Computed values

compound & space group & method & net magnetization [μB/atom] \\
\hline
KMn$_{5}$S$_{8}$ & P$\bar{1}$ & r²SCAN & 0.0 \\
BaCoZnP & P4/nmm & r2SCAN+rVV10 & 0.1 \\